MoRu6Al5 (Immm); r²SCAN; lowest-energy plasmon: 23.13 eV; spectral width of the indefinite-permittivity range: 0.00 eV
TiNi (P-3); r²SCAN; lowest-energy plasmon: 14.77 eV; spectral width of the indefinite-permittivity range: 0.00 eV
Rh7B3 (P63mc); r²SCAN; lowest-energy plasmon: 23.56 eV; spectral width of the indefinite-permittivity range: 0.00 eV
UAuSi (P-6m2); r²SCAN; lowest-energy plasmon: 13.75 eV
Heusler Co2TiGe; r²SCAN; lowest-energy plasmon: 17.83 eV
ThPb3 (Pm-3m); r²SCAN; lowest-energy plasmon: 13.05 eV
tricopper phosphide (P-3m1); r²SCAN; lowest-energy plasmon: 16.89 eV; spectral width of the indefinite-permittivity range: 0.00 eV
HfTaN (P4/nmm); r²SCAN; lowest-energy plasmon: 15.75 eV; spectral width of the indefinite-permittivity range: 0.00 eV
La3PtAu2 (Immm); r²SCAN; lowest-energy plasmon: 2.80 eV; spectral width of the transmission window above the plasmon: 0.00 eV
YPdIn (P-62m); r²SCAN; lowest-energy plasmon: 11.87 eV; spectral width of the indefinite-permittivity range: 0.00 eV
Y4AgSe3 (Cmmm); r²SCAN; lowest-energy plasmon: 12.50 eV
Fe3CuAl4 (P4/mmm); r²SCAN; lowest-energy plasmon: 18.65 eV
BaCaRh2N2 (P-4m2); r²SCAN; lowest-energy plasmon: 20.22 eV; luminous transmittance of a 10 nm thick film: 50 %
CePd2Al3 (P6/mmm); r²SCAN; lowest-energy plasmon: 14.52 eV
SrAgGa (P-6m2); r²SCAN; lowest-energy plasmon: 2.03 eV; spectral width of the transmission window above the plasmon: 0.00 eV
Y3NiPt2In3 (P-62m); r²SCAN; lowest-energy plasmon: 13.04 eV; spectral width of the indefinite-permittivity range: 0.00 eV
Ba3Ir4Ge16 (I4/mmm); r²SCAN; lowest-energy plasmon: 13.56 eV; spectral width of the indefinite-permittivity range: 0.00 eV
Ca3LaIn4 (R-3m); r²SCAN; lowest-energy plasmon: 10.54 eV
Mn2Co4GaSi (R-3m); r²SCAN; lowest-energy plasmon: 17.63 eV; spectral width of the indefinite-permittivity range: 0.00 eV
UCo2 (Fd-3m); r²SCAN; lowest-energy plasmon: 11.74 eV
V3CP (Cmcm); r²SCAN; lowest-energy plasmon: 21.49 eV; spectral width of the indefinite-permittivity range: 0.00 eV
Eu3Pt7B2 (R-3m); r²SCAN; lowest-energy plasmon: 22.19 eV
Zr2IrGa (P21/m); r²SCAN; lowest-energy plasmon: 15.70 eV; spectral width of the indefinite-permittivity range: 0.00 eV
L12-ordered Fe3Pt; r²SCAN; lowest-energy plasmon: 23.07 eV
BaCr2P2 (I4/mmm); r²SCAN; lowest-energy plasmon: 12.64 eV; spectral width of the indefinite-permittivity range: 0.00 eV
Ti6Rh7Ga16 (Fm-3m); r²SCAN; lowest-energy plasmon: 17.10 eV
TiW (I4/mmm); r²SCAN; lowest-energy plasmon: 15.05 eV
YWC2 (Pnma); r²SCAN; lowest-energy plasmon: 17.44 eV; spectral width of the indefinite-permittivity range: 0.00 eV
MgPd6Pt (Fm-3m); r²SCAN; lowest-energy plasmon: 23.83 eV
CeCo4B4-type YRh4B4; r²SCAN; lowest-energy plasmon: 18.88 eV; spectral width of the indefinite-permittivity range: 0.00 eV
Y3Pd2 (R-3); r²SCAN; lowest-energy plasmon: 10.99 eV
FeCoAl2 (Pmma); r²SCAN; lowest-energy plasmon: 18.75 eV; spectral width of the indefinite-permittivity range: 0.00 eV